DFT results

Task: estimate the PBEsol ΔSCF on r2SCAN+rVV10 geometries result for a C atom (bonded to 2 H, C and Al; C-C 1.53 Å, C-Al 1.96 Å) of intact adsorbed AlEt3 on pristine surface of amorphous InGaZnO$_4$ (coverage 0.86 per nm²) (remark: not checked against measurements; one small patch, and a learned potential made the glass; at best metastable, as a reacted form is lower).
Answer: C 1s binding energy shift relative to C bonded to 2 H, C and Al in gas-phase triethylaluminum -0.33 eV